LaSi3N5 (P212121), (010) surface, ending in N over Si
functional: DFT-r2SCAN
filled surface states above valence top: 0.46 eV
empty surface states below conduction bottom: 0.58 eV
tensile surface stress averaged over directions: -1.5 N/m

orthorhombic BaZnO$_{2}$(010) (Cmcm), top layer O, then Ba
functional: DFT-r2SCAN
filled surface states above valence top: 0.47 eV
tensile surface stress averaged over directions: -0.3 N/m

orthorhombic CsCuUSe$_{3}$(100) (Cmcm), top layer CsCuUSe$_{3}$, then CsCuUSe$_{3}$
functional: r2SCAN+rVV10
filled surface states above valence top: 0.18 eV
empty surface states below conduction bottom: 0.11 eV
tensile surface stress averaged over directions: 0.1 N/m

monoclinic AlNbO$_{4}$(001) (C2/m), top layer 2 O, then Al
functional: DFT-r2SCAN
filled surface states above valence top: 0.41 eV
tensile surface stress averaged over directions: 4.6 N/m

orthorhombic Er(SeO$_{3}$)Cl(010) (Pnma), top layer O, then ErSeOCl
functional: DFT-r2SCAN
remark: 4f levels left out
filled surface states above valence top: 0.23 eV
tensile surface stress averaged over directions: 0.5 N/m

orthorhombic Al$_{2}$HfO$_{5}$(010) (Cmcm), top layer 2 O, then 2 Al
functional: DFT-r2SCAN
filled surface states above valence top: 0.56 eV
empty surface states below conduction bottom: 0.52 eV
tensile surface stress averaged over directions: 2.0 N/m

RbVF4·2H2O (C2/c), (11-1) surface, ending in Rb over H
functional: r2SCAN+U
filled surface states above valence top: 0.15 eV
tensile surface stress averaged over directions: -0.1 N/m

cubic Cu$_{2}$ZnO$_{4}$(111) (Fd$\bar{3}$m), top layer half a layer of Cu, then O
functional: DFT-r2SCAN
filled surface states above valence top: 0.30 eV
tensile surface stress averaged over directions: -0.4 N/m

tetragonal SrMoO$_{4}$(112), top layer O, then O
functional: DFT-r2SCAN
filled surface states above valence top: 0.22 eV
tensile surface stress averaged over directions: 0.4 N/m

Zr3N4 (Pnma), (100) surface, ending in ZrN over N
functional: DFT-r2SCAN
filled surface states above valence top: 0.10 eV
tensile surface stress averaged over directions: 0.0 N/m

tetragonal TaVO$_{5}$(100) (P4/n), top layer O, then O and TaVO
functional: DFT-r2SCAN
filled surface states above valence top: 0.47 eV
tensile surface stress averaged over directions: 0.9 N/m

orthorhombic Ba$_{2}$LaInTe$_{5}$(010) (Cmc2$_{1}$), top layer Te, then Te
functional: r2SCAN+rVV10
filled surface states above valence top: 0.62 eV
tensile surface stress averaged over directions: 0.2 N/m

monoclinic Ca$_{2}$B$_{2}$O$_{5}$(10$\bar{4}$) (P2$_{1}$/c), top layer O, then 2 O
functional: DFT-r2SCAN
filled surface states above valence top: 0.32 eV
empty surface states below conduction bottom: 0.22 eV
tensile surface stress averaged over directions: 0.4 N/m

monoclinic Sr$_{5}$Ga$_{6}$O$_{14}$(010) (P2$_{1}$/c), top layer half a layer of Sr$_{2}$Ga$_{2}$O$_{4}$, then O
functional: DFT-r2SCAN
filled surface states above valence top: 0.46 eV
tensile surface stress averaged over directions: 0.0 N/m

beta-Mg$_{2}$P$_{2}$O$_{7}$(010) (C2/m), top layer Mg, then 2 O
functional: DFT-r2SCAN
filled surface states above valence top: 0.24 eV
empty surface states below conduction bottom: 0.65 eV
tensile surface stress averaged over directions: 0.6 N/m

NH4AlF4 (P42/mbc), (100) surface, ending in F over H
functional: r2SCAN+rVV10
filled surface states above valence top: 0.58 eV
empty surface states below conduction bottom: 0.12 eV
tensile surface stress averaged over directions: 0.8 N/m